Computed values

cubic Fr2CsCuF6 (No. 225)
functional: PBEsol
remark: doubtful
conduction-band effective mass: 1.60 m_0